Simulation summary

Task: estimate the HSE06 result for a C dangling-bond center (C occupying an outermost-layer Si site, three back bonds to C) near the interface in model 4 of SiO2 on the (0001) and (000-1) faces of 4H-SiC (0.9 Å into the 4H-SiC from interface 1, the Si face, (0001), of 4H-SiC against SiO2, total charge 0, reaction: C-H → bare C + H in a nearby bond) (remark: one path at one site in one model; this method missed its lab check).
Answer: ETS − EIS 4.67 eV

Task: estimate the HISS result for an O vacancy near the interface of nitrided SiO2 on Si(001) (1.1 Å into the Si from interface 1, total charge 0, reaction: Si-Si + H2 → Si-H + H-Si) (remark: one path at one site in one model; not checked against measurements).
Answer: ETS − EIS 2.02 eV, backward barrier 1.99 eV and energy change of the reaction (products minus reactants) 0.04 eV